First-principles data

[r²SCAN+rVV10//rev-vdW-DF2] reaction HfF4* + Si* → HfF3* + SiF* on Si-terminated HfSi(210) (axes b < c < a) (remark: this method puts whole depositions too far uphill): reaction energy E_rxn, non-interacting separate adsorbates = 1.27 eV
[HSE06-D3(BJ)//r²SCAN+rVV10] otherwise H-saturated Si(001)(2×1) containing rebonded SB steps, reaction BCl3(g) → BCl2* + Cl* (dissociative adsorption) at the two atoms of the upper terrace's last dimer (bare Si and bare Si), A = 4.73 nm² per surface cell (remark: not checked against measurements; a bare dimer is flat rather than buckled in some state): E_ads before reaction (negative = bound) = -0.42 eV, reaction energy with the separated reactants as the zero of energy, to the product = -2.42 eV
[HSE06] monoclinic HfO2, Ti incorporated on the Hf sublattice adjacent to Ba incorporated on the Hf sublattice (Ti_Hf–Ba_Hf), charge -3, spin 1/2, about C1 symmetry, nucleus: O with 3 Hf at 2.13 to 2.23 Å and 1 Ti at 2.24 Å, 2.24 Å from the atom with the most spin: principal component of A(¹⁷O) with the smallest absolute value = 0.03 MHz, ¹⁷O HFC principal value A_ii (second largest in magnitude) = -0.47 MHz, ¹⁷O HFC principal value A_ii (greatest in magnitude) = -6.13 MHz, core correction A_1c to the ¹⁷O Fermi-contact hyperfine coupling = 0.51 MHz
[HSE06 (partly with r²SCAN force constants) + T-matrix] α-Ga2O3 in R-3c, interstitial Li, charge +1 (remark: not checked against measurements; the defect's scattering is probably a little low; a charged defect's resonance can depend on the cell's size): lowest frequency of resonant phonon scattering, identified from phase shifts, sharp or broad = 8.3 THz
[rev-vdW-DF2//r²SCAN+rVV10] TaN(100) slab (cubic polymorph), initially bare, with O surface coverage of 7.8 atoms per square nanometre, reaction H2O(g) → O(surface) + H2(g), surface area of 0.77 nm² per cell (remark: not checked against measurements; a rebuilt layer, which a real surface needn't reach; r2SCAN+rVV10's magnetism here may be an artefact; the starting surface has a lower form): mean ΔE_rxn from zero up to this coverage = -1.71 eV
[LAK ΔSCF on r²SCAN geometries] TiN(001)/a-HfO2/TiN(001) MIM structure, Hf atom (bonded to 4 O at 1.91 to 2.59 Å and 1 N at 2.03 Å; 1.9 Å from the defect's centre; 3.4 Å into the amorphous HfO2 from the electrode's outer plane) at an O vacancy (2.2 Å into the amorphous HfO2 from the electrode's outer plane) in a stack (remark: atoms' shifts narrowly missed their lab check; one small model of the interface; the stack has a lower, rebuilt form; includes a wider rearrangement of the stack; atoms move off their sites; a final state screened by an electron from the metal, up to 1 eV under the poorly screened one; the oxide's binding energies are probably too high): Hf 4f binding-energy shift from gaseous HfF4 (Fermi-level reference for the solid, vacuum-level reference for the gas) = -8.40 eV
[rev-vdW-DF2//r²SCAN+rVV10] α-cristobalite SiO2(101) surface with 4.9 NH2 groups per nm², etch step (*O)3Si(OH) + H2O(g) → (*O)2Si(OH)2 + *OH (H2O breaking the Si-O back bond), simulation cell of 1.63 nm² (remark: not checked against measurements; the surface is metastable, as it has a lower form): adsorption energy E_ads before reaction (negative = exothermic) = -0.51 eV, product energy minus the sum of the isolated reactant energies = -0.05 eV
[HSE06-D3//r²SCAN+rVV10] octafluorocyclobutane adsorbed on bare InP(110), associative (non-dissociative) adsorption at 0.68 nm⁻² (remark: the same calculation in r2SCAN+rVV10 missed its lab check): E_slab+ads − E_slab − E_ads,free = -0.38 eV
[r²SCAN] substitutional Ta on the Al sublattice at the (211) twin boundary of θ-CuAl2, areal solute density 1.36 atoms/nm² (remark: may include another fault beside the boundary): nearest-neighbor Ta-Al distance (shortest) = 2.68 Å, nearest-neighbor Ta-Cu distance (shortest) = 2.70 Å, Bader charge of the Ta solute = 0.35 e, segregation-induced normal expansion of the grain boundary, relative to the undecorated boundary = 0.03 Å
[r²SCAN+rVV10 + harmonic transition-state theory on rescaled rev-vdW-DF2 geometries and vibrations] outward P diffusion step at the Ti5Si3(0001) surface terminated by Si and Ti, P coverage 2.1 nm⁻², lowest-energy subsurface site (depth ≤ 2.15 Å) → lowest-energy adsorption site (remark: not checked against measurements; the slab may have a lower magnetic state): decimal logarithm of the rate constant k in reciprocal seconds at 200 °C = -18.0, decimal logarithm of the rate constant k in reciprocal seconds at 300 °C = -12.6, decimal logarithm of the rate constant k in reciprocal seconds at 400 °C = -8.8
[HSE06 on r²SCAN geometries] amorphous Ga-Zn oxide (Ga:Zn = 5:1), Ga atom (bonded to 6 O; 3.78 Å from the defect) at interstitial H (charge -1; as a hydroxyl; nearest metals Ga at 2.3 Å, Ga at 2.4 Å, Ga at 2.6 Å, Zn at 2.7 Å and Ga at 3.1 Å) (remark: such values missed their lab check; a learned potential made the glass; metals trap two of the electrons): ⁷¹Ga NMR quadrupolar coupling parameter C_Q = -17.1 MHz
[B3LYP-D4/C-PCM] the second intermediate in the aqueous cleavage of the Si-N bond of Si(NH2)2(OH)-NHSiH3 (a cluster model of silicon nitride) by H3PO4, 6 further explicit waters, etchant at 1 mol/L, associative path; at this point: adduct: length of the Si–N bond to the leaving group = 1.737 Å
[B3LYP-D4/C-PCM] reaction of HF with Si(OH)F2–OSiH3 (model compound for SiO2) that cleaves the Si–O linkage in aqueous solution, explicit solvation by 4 further H2O, 1 mol dm⁻³ etchant, by an associative mechanism (remark: this method missed its lab check): free energy rise between the two structures that determine the ωB97M-V barrier (25 °C) = 38.6 kJ mol⁻¹
[PBEsol on r²SCAN geometries] W on Ru's site in amorphous Ru46W28N26, mean over sites (remark: not checked against measurements; a learned potential made the glass; only 1 site gave a value; sites were chosen for an easy hop of the host's atom): vacancy binding energy, E_b, with a neighbouring Ru vacancy (positive if attractive) = 0.01 eV, ΔQ relative to Ru self-diffusion (ΔE_m − E_b, vacancy mechanism, E_b > 0 for attraction) = -0.45 eV
[LDA] a parallel bilayer of GaS sliding from AbbA BccB to AbbA CaaC stacking, at +4% biaxial strain, sites lettered from the bottom, anions in capitals (remark: not checked against measurements): 2D elastic stiffness c11 (single layer) = 70.5 N/m, 2D elastic stiffness c12 (single layer) = 11.5 N/m
[ωB97M-V//ωB97X-D3(BJ)] gaseous CoCp(CO)(OH2), name: aqua(carbonyl)(cyclopentadienyl)cobalt (remark: not checked against measurements; spin-contaminated): anion vertical detachment energy (anion consists of loosely bound fragments) = 1.82 eV
[HSE06] h-BN, B vacancy defect adjacent to O incorporated on the N sublattice (Vac_B–O_N), at the measured lattice, charge 0, spin 1, about C2v symmetry, nucleus: N with 3 B at 1.44 to 1.45 Å, 2.37 Å from the atom with the most spin, mean of 2 alike: local p-channel spin population (PAW-sphere projection) = 0.033 electrons
[HSE06] substitutional As on the Ga site near the interface of HfO2 on GaAs(110), 1.1 Å into the GaAs from interface 2, the lower (110) face of GaAs against HfO2, at a site bonded to 3 As + 1 O, Fermi level at the VBM of GaAs, against grey As and α-Ga (remark: one site in one model; includes a wider rearrangement of the stack; the defect moves or rebonds away from this site; not converged with the cell's size; a hybrid's energy for a metal is a doubtful reference; not checked against measurements): formation energy of the -2 charge state = 4.00 eV, formation energy of the -3 charge state = 5.46 eV, formation energy of the -4 charge state = 6.91 eV
[r²SCAN+rVV10] short-circuited Re/wz-Ga0.67Sc0.33N/Re heterostructure with all layers (0001)-oriented, 8 cation planes, ordered zigzag-chain alloy, hcp Re strained to match the film, single-domain, plane count beginning at the interface the polarization points away from (remark: not checked against measurements; an interface reacted): N(E_F) in cation plane 7 = 0.019 per eV per cation, N(E_F) in cation plane 8 = 0.056 per eV per cation
[r²SCAN] rock-salt MgO, B incorporated on the Mg sublattice adjacent to Al incorporated on the Mg sublattice (B_Mg–Al_Mg), charge +2, Cs symmetry, local vibrational mode: the 4th highest of 4 (remark: its lab check passed, but had no case like this): ν_harm = 758 cm-1, harmonic vibrational frequency with the defect's ¹¹B replaced by ¹⁰B = 779 cm-1
[PBEsol] AlN:Li,Si (2.08 and 4.17 cat%, respectively), layered hexagonal structure with the layers fixed flat, zero stress, one Al45Si2LiN48 special quasirandom structure (SQS) (remark: not checked against measurements): a = 3.296 Å, c = 4.139 Å
[r²SCAN+rVV10//rev-vdW-DF2] elementary step AlH(CH3)2* → AlH(CH3)* + CH3* over the Al termination of Al3Ta(110) in the presence of preadsorbed tantalum (17.9 atoms/nm²), in-plane cell area 1.4 nm² (remark: the same calculation in rev-vdW-DF2 missed its lab check on clean surfaces' barriers; the barrier may be too high, as the path starts above the reactants' lowest state; further bonds break past the saddle): apparent activation energy relative to the gas-phase reactant = -3.92 eV, change in apparent activation energy relative to the clean surface, both measured from the gas phase = -2.51 eV
[PBE0-D3(BJ)//ωB97X-D3(BJ)] the reactant complex of the gas-phase protolysis ZrCl2F2 + HF → ZrClF3 + HCl, singlet (remark: not checked against measurements): enthalpy relative to the separated reactants at 298 K = -29.3 kJ mol⁻¹
[r²SCAN] In-Ga-O in the amorphous phase (In:Ga at. ratio 3:1), H atom (neighbours Ga at 1.73 Å (which has 4 O), In at 2.25 Å (5 O); nearest O at 2.45 and 2.58 Å) at interstitial H (charge -1; as H on metal; nearest metals Ga at 1.7 Å, In at 2.3 Å, Ga at 2.9 Å, Ga at 3.2 Å and In at 3.3 Å) (remark: such values missed their lab check, which had only other elements; a learned potential made the glass; usually not the lowest form at this charge): ²H QCC (C_Q) = 0.053 MHz, quadrupole asymmetry parameter η = 0.09
[HSE06 (partly with r²SCAN force constants) + T-matrix] diamond (C), O at a substitutional site (O_C), charge state -2 (remark: not checked against measurements; from a small supercell, whose images affect the defect strongly): lowest frequency of resonant phonon scattering, identified from phase shifts, sharp or broad = 8.2 THz
[HSE06 + a hydrogenic model with r²SCAN's band mass] Ga7AlAs8 in F-43m, No. 216, Be incorporated on the Al sublattice (Be_Al), ordered phase of the alloy (remark: spin-orbit coupling matters here, and is left out; not checked against measurements): (0/1-) level relative to the valence band maximum = 0.04 eV, (0/1-) level's depth below the conduction band minimum = 1.45 eV
[ωB97M-V/SMD//B3LYP-D4] aqueous cleavage of the Zr-O bond of Zr(OH)3-OZr(OH)3 (a cluster model of ZrO2) by oxalic acid, alternative path (not the lowest found) with the incoming ligand adding to the metal first, 3 extra explicit waters, 1 M etchant (remark: this method missed its lab check; the vibrations don't confirm a saddle; the metal has fewer neighbors than in many solids, so may react far more easily than its film; the metal may hold too few waters; ωB97M-V's barriers on metals are below measured ones; forms with a further bridge, which can be much lower, were left out): activation free energy at 25 °C (largest rise from the reactants or any earlier minimum) = 54.0 kJ mol⁻¹
[r²SCAN+rVV10//rev-vdW-DF2] dissociation of BH2OC(CF3)(CHC(CF3)(O))* into hfac* and BH2* on the Rh(100) surface, hfac: hexafluoroacetylacetonate (remark: the same calculation in rev-vdW-DF2 missed its lab check; a lower, chelated state may have been missed): intrinsic activation energy of the surface step, from the adsorbed reactant = 0.57 eV
[r²SCAN on r²SCAN+rVV10 geometries] hydroxylated wurtzite ZnO(0001), with 5.6 bridging OH per nm², surface O atom (bonded to H and Zn, and to Al of the adsorbate; donating an H bond to O; 0.6 Å above the adsorbate-free surface's top heavy atom) beside reacted AlEt3 (split into C4H10Al (on O) and C2H5 (on Zn)), coverage 0.92 per nm² (remark: the slab has an unscreened polarization field; other products may be lower): ground-state partial charge on O from Bader analysis = -1.46 e, net Bader charge of the core-ionized oxygen atom, core-hole charge included = -0.89 e
[optB86b-vdW] a parallel bilayer of CdI2-type ZnBr2 on SnSe2 in AbC BcA stacking, sites lettered from the bottom, anions in capitals, strained to a common lattice (remark: not checked against measurements): valence-band maximum (VBM) vs. vacuum above the slab = -5.914 eV, CBM energy referenced to the top-surface vacuum level = -5.279 eV
[LAK on r²SCAN geometries] amorphous Ga-Zn oxide (Ga:Zn = 1:2), O atom (neighbours Ga at 1.87 Å (which has 4 O), Zn at 1.97 Å (4 O), Zn at 2.03 Å (4 O), Zn at 2.43 Å (5 O); 2.29 Å from the defect) at an O vacancy (charge +2; the missing O was bonded to 1 Ga and 2 Zn; nearest metals Zn at 2.0 Å, Ga at 2.0 Å, Zn at 2.2 Å, Ga at 3.2 Å and Zn at 3.2 Å) (remark: such values missed their lab check; a learned potential made the glass; includes a lasting rearrangement of the glass): ¹⁷O quadrupolar coupling constant C_Q = 3.99 MHz, quadrupole asymmetry parameter η = 0.80
[HSE06] titanium occupying one tungsten site in a single layer of 2H-WS2 in vacuum with both in-plane lattice constants expanded by 2% (remark: such sites, shapes and spins missed their lab check): nearest-neighbour Ti–S distance in charge state -1 = 2.43 Å, Q_B(Ti) at q = -1 = 1.71 e, spin magnetic moment per supercell, charge state -2 = 0.0 μB, nearest-neighbour Ti–S distance in charge state -2 = 2.42 Å, Q_B(Ti) at q = -2 = 1.71 e